DFT results

crystal	space group	theory	remark	CBM effective mass [m0]
Mg2Zn8Se2Te5S3	Pm, no. 6	LDA	-	0.11
LaGaTeS	Pm	EV93	doubtful	3.41